compound	case	functional	remark	result
a-GaZnO (Ga:Zn = 1:1)	Zn atom (neighbours O at 1.90, 1.91, 1.91 and 2.35 Å; nearest metal Ga at 2.87 Å; 2.34 Å from the defect) at interstitial H (charge +1; as a hydroxyl; nearest metals Zn at 2.3 Å, Zn at 2.4 Å, Zn at 2.5 Å, Zn at 2.8 Å and Zn at 3.2 Å)	LAK on r2SCAN geometries	such values missed their lab check; a learned potential made the glass	⁶⁷Zn NQCC (C_Q) 42.7 MHz; EFG asymmetry parameter η 0.22
amorphous InGaZnO_x (In/Ga/Zn molar ratio 1/1/2)	Zn atom (bonded to 3 O at 1.85 to 1.93 Å), defect-free, quenched sample 1	r2SCAN with semicore states	such values missed their lab check; a learned potential made the glass	⁶⁷Zn NQCC (C_Q) 52.8 MHz
InGaZnO4 (amorphous, low density, 4.75 g/cm³)	Zn atom (neighbours O at 1.84, 1.90 and 1.95 Å; nearest metal In at 2.89 Å; 2.28 Å from the defect) at an O vacancy (charge +2; the missing O was bonded to 1 In, 1 Ga and 1 Zn; nearest metals Zn at 2.3 Å, In at 3.3 Å, Ga at 3.3 Å and In at 3.6 Å)	LAK on r2SCAN geometries	such values missed their lab check; a learned potential made the glass	⁶⁷Zn NQCC (C_Q) 53.1 MHz; EFG asymmetry parameter η 0.42
a-InZnO (In:Zn = 1:2)	Zn atom (bonded to 4 O at 1.95 to 2.26 Å), defect-free, quenched sample 2	HSE06 on r2SCAN geometries	such values missed their lab check; a learned potential made the glass	⁶⁷Zn NQCC (C_Q) 31.0 MHz
amorphous InGaZnO_x (In/Ga/Zn molar ratio 1/3/2)	Zn atom (bonded to 4 O; 3.87 Å from the defect) at an O vacancy holding one H (charge +1; as H on metal; the missing O was bonded to 2 Ga and 1 Zn; nearest metals Ga at 1.9 Å, Zn at 1.9 Å, Ga at 2.4 Å, Ga at 3.7 Å and Zn at 3.9 Å)	LAK on r2SCAN geometries	such values missed their lab check; a learned potential made the glass	⁶⁷Zn NQCC (C_Q) 25.3 MHz
a-GaZnO (Ga:Zn = 1:5)	Zn atom (bonded to 4 O; 3.53 Å from the defect) at an O vacancy holding one H (charge +1; as H on metal; the missing O was bonded to 4 Zn; nearest metals Zn at 1.8 Å, Zn at 1.9 Å, Zn at 1.9 Å, Zn at 2.7 Å and Ga at 3.8 Å)	r2SCAN	such values missed their lab check; a learned potential made the glass	⁶⁷Zn NQCC (C_Q) -15.8 MHz; EFG asymmetry parameter η 0.83
amorphous In-Zn oxide (In:Zn = 1:1)	Zn atom (bonded to 4 O; 2.61 Å from the defect) at interstitial H (charge +1; as a hydroxyl; nearest metals Zn at 2.4 Å, In at 2.5 Å, Zn at 2.6 Å, In at 2.6 Å and In at 2.7 Å)	LAK on r2SCAN geometries	such values missed their lab check; a learned potential made the glass	⁶⁷Zn NQCC (C_Q) -10.2 MHz
amorphous InGaZnO_x (In/Ga/Zn molar ratio 5/1/3)	Zn atom (bonded to 4 O at 1.95 to 2.00 Å), defect-free, quenched sample 1	HSE06 on r2SCAN geometries	such values missed their lab check; a learned potential made the glass	⁶⁷Zn NQCC (C_Q) 16.7 MHz
amorphous In-Ga-Zn oxide (In:Ga:Zn = 1:1:4)	Zn atom (bonded to 4 O at 1.92 to 2.06 Å), defect-free, quenched sample 4	HSE06 on r2SCAN geometries	such values missed their lab check; a learned potential made the glass	⁶⁷Zn NQCC (C_Q) -20.4 MHz
amorphous InGaZnO_x (In/Ga/Zn molar ratio 2/1/3)	Zn atom (bonded to 4 O; 3.89 Å from the defect) at interstitial H (charge +1; as a hydroxyl; nearest metals In at 2.3 Å, Zn at 2.5 Å, In at 2.6 Å, Zn at 3.0 Å and In at 3.1 Å)	HSE06 on r2SCAN geometries	such values missed their lab check; a learned potential made the glass	⁶⁷Zn NQCC (C_Q) -25.2 MHz
amorphous InGaZnO_x (In/Ga/Zn molar ratio 5/1/6)	Zn atom (bonded to 4 O; to 5 O without the defect; 3.53 Å from the defect) at interstitial H (charge -1; as a hydroxyl; nearest metals In at 2.6 Å, Zn at 2.6 Å, In at 2.7 Å, Zn at 2.7 Å and In at 2.8 Å)	HSE06 on r2SCAN geometries	such values missed their lab check; a learned potential made the glass; the structure isn't a minimum in HSE06; it may ionize in a larger cell; metals trap two of the electrons, and in HSE06 such forms are almost never as stable as charge +1	⁶⁷Zn NQCC (C_Q) -22.1 MHz
amorphous InGaZnO_x (In/Ga/Zn molar ratio 2/1/2)	Zn atom (bonded to 4 O at 1.89 to 2.01 Å), defect-free, quenched sample 1	HSE06 on r2SCAN geometries	such values missed their lab check; a learned potential made the glass	⁶⁷Zn NQCC (C_Q) 25.4 MHz